{"formula": "CrB-type vanadium monoboride", "case": "Au in dilute solid solution", "xc": "r2SCAN", "remark": "it replaces V", "heat of solution at saturation [eV]": 3.71, "change of volume [Å³ per solute atom]": 5.6}
{"formula": "HfTi3N4", "sg": "Pm-3m", "case": "dilute B solute on N's site", "xc": "r2SCAN", "heat of solution at saturation [eV]": 0.38, "change of volume [Å³ per solute atom]": 3.1}
{"formula": "Ti3P-type Nb3Si", "sg": "P42/n", "case": "dilute B solute on Si's site", "xc": "r2SCAN", "heat of solution at saturation [eV]": 0.75, "change of volume [Å³ per solute atom]": -7.9}
{"formula": "L12 Ni3Cu", "case": "Sn in dilute solid solution", "xc": "r2SCAN", "remark": "it replaces Cu", "heat of solution at saturation [eV]": 0.25, "change of volume [Å³ per solute atom]": 7.8}
{"formula": "Y3Rh", "sg": "Pnma", "case": "P in dilute solid solution", "xc": "r2SCAN", "remark": "it replaces Rh", "heat of solution at saturation [eV]": 0.41, "change of volume [Å³ per solute atom]": 1.6}
{"formula": "ZrCuSiAs", "sg": "P4/nmm", "case": "Bi in dilute solid solution", "xc": "r2SCAN", "remark": "it replaces Si", "heat of solution at saturation [eV]": 1.76, "change of volume [Å³ per solute atom]": 13.6}
{"formula": "YNi2Ge2", "sg": "I4/mmm", "case": "dilute Ga solute", "xc": "r2SCAN", "remark": "it replaces Ge", "heat of solution at saturation [eV]": 0.29, "change of volume [Å³ per solute atom]": 0.2}
{"formula": "La4Rh3", "sg": "I-43d", "case": "Cu in dilute solid solution", "xc": "r2SCAN", "remark": "it replaces Rh", "heat of solution at saturation [eV]": 0.03, "change of volume [Å³ per solute atom]": 3.7}
{"formula": "LaIrSi", "sg": "P213", "case": "V in dilute solid solution", "xc": "r2SCAN", "remark": "it replaces Si", "heat of solution at saturation [eV]": 1.28, "change of volume [Å³ per solute atom]": 4.6, "solute moment [μB]": 0.9}
{"formula": "CaGaN", "sg": "P4/nmm", "case": "Nb in dilute solid solution", "xc": "r2SCAN", "remark": "it replaces Ca", "heat of solution at saturation [eV]": 0.99, "change of volume [Å³ per solute atom]": -14.8}
{"formula": "Fe7Al", "sg": "I4/mmm", "case": "dilute Cu solute", "xc": "r2SCAN", "remark": "it replaces Fe", "heat of solution at saturation [eV]": 0.47, "change of volume [Å³ per solute atom]": 0.1}
{"formula": "YNi2Si", "sg": "Pnma", "case": "dilute B_Si center", "xc": "r2SCAN", "heat of solution at saturation [eV]": 0.88, "change of volume [Å³ per solute atom]": -8.4}
{"formula": "Pt2Te3", "sg": "R-3m", "case": "dilute Sn solute", "xc": "r2SCAN+rVV10", "remark": "it replaces Te", "heat of solution at saturation [eV]": 0.52, "change of volume [Å³ per solute atom]": -1.4}
{"formula": "Hf5C4N", "sg": "Immm", "case": "Al in dilute solid solution", "xc": "r2SCAN", "remark": "it replaces Hf", "heat of solution at saturation [eV]": 2.23, "change of volume [Å³ per solute atom]": -3.5}
{"formula": "niobium monophosphide", "sg": "I41md", "case": "Ru in dilute solid solution", "xc": "r2SCAN", "remark": "it replaces Nb", "heat of solution at saturation [eV]": 1.14, "change of volume [Å³ per solute atom]": -4.9}
{"formula": "NbNiP", "sg": "Pnma", "case": "Al in dilute solid solution", "xc": "r2SCAN", "remark": "it replaces P", "heat of solution at saturation [eV]": 0.97, "change of volume [Å³ per solute atom]": 4.0}
{"formula": "CoCu2Al7", "sg": "P4/mnc", "case": "W in dilute solid solution", "xc": "r2SCAN", "remark": "it replaces Cu", "heat of solution at saturation [eV]": 1.52, "change of volume [Å³ per solute atom]": 9.6}
{"formula": "D03 Ta3W", "sg": "Fm-3m", "case": "dilute Bi solute", "xc": "r2SCAN", "remark": "it replaces W", "heat of solution at saturation [eV]": 0.99, "change of volume [Å³ per solute atom]": 8.3}
{"formula": "ZrMn6Ge6", "sg": "P6/mmm", "case": "dilute Mo solute", "xc": "r2SCAN", "remark": "it replaces Mn", "heat of solution at saturation [eV]": 0.51, "change of volume [Å³ per solute atom]": 9.0}
{"formula": "Sc4SeS2", "sg": "R-3m", "case": "dilute In solute", "xc": "r2SCAN", "remark": "it replaces Se", "heat of solution at saturation [eV]": 1.44, "change of volume [Å³ per solute atom]": 7.8}
{"formula": "NiAs-type ScTe", "sg": "P63/mmc", "case": "dilute Zn solute", "xc": "r2SCAN+rVV10", "remark": "it replaces Te", "heat of solution at saturation [eV]": 0.66, "change of volume [Å³ per solute atom]": -4.3}
{"formula": "θ-tantalum(III) nitride", "case": "dilute Y_Ta center", "xc": "r2SCAN", "heat of solution at saturation [eV]": 3.02, "change of volume [Å³ per solute atom]": 5.9}
{"formula": "ThCr2Si2-type SrCo2Si2", "sg": "I4/mmm", "case": "dilute B_Si center", "xc": "r2SCAN", "heat of solution at saturation [eV]": 0.37, "change of volume [Å³ per solute atom]": -5.0}
{"formula": "Nb3Cr3N", "sg": "Fd-3m", "case": "dilute Mg solute", "xc": "r2SCAN", "remark": "it replaces Nb", "heat of solution at saturation [eV]": 1.15, "change of volume [Å³ per solute atom]": -0.9}